{"formula": "Ba5Ag2Sn", "sg": "Fmmm, no. 69", "case": "substitutional Zn on the Ag site (Zn_Ag), 1/8 substitution", "xc": "HSE12s", "DOS near E_F (about ±0.4 eV) [states/eV per atom]": 0.844}
{"formula": "TaW2MoP4", "sg": "P-6m2, no. 187", "xc": "HSE06", "remark": "doubtful: it includes the strain energy of another functional's geometry", "heat of formation [eV/atom]": -0.68}
{"formula": "Mg2Cd2Se3Te", "sg": "R3m, no. 160", "xc": "DD-RSH-CAM", "theoretical widest band gap in the vicinity of the Fermi level [eV]": 1.867, "theoretical gap between the highest occupied and lowest unoccupied levels [eV]": 1.867}
{"formula": "BaNiSe2O8", "sg": "R-3, no. 148", "case": "neutral vacancy on the O sublattice (V_O) (4-fold site), cell size N_atoms = 36", "xc": "SOGGA11", "total spin magnetic moment of the cell [Bohr magnetons]": 6, "highest spin moment of any atom [Bohr magnetons]": 1.630}
{"formula": "MgZrIrAl", "sg": "F-43m, no. 216", "xc": "mBJ", "theoretical widest band gap in the vicinity of the Fermi level [eV]": 1.060, "theoretical gap between the highest occupied and lowest unoccupied levels [eV]": 1.060}
{"formula": "Hf2CSn", "sg": "R-3m, no. 166", "case": "neutral interstitial Hf (Hf_i), cell size N_atoms = 28", "xc": "HSE06", "DOS near E_F (about ±0.4 eV) [states/eV per atom]": 0.357}
{"formula": "shandite (Ni3Pb2S2)", "xc": "HSE06", "theoretical gap between the highest occupied and lowest unoccupied levels [eV]": 0.000}
{"formula": "CaAuBiSe3", "sg": "P21/m, no. 11", "case": "(100) slab, film thickness 15.1 Å", "xc": "HSE06", "ionization energy [eV]": 5.28}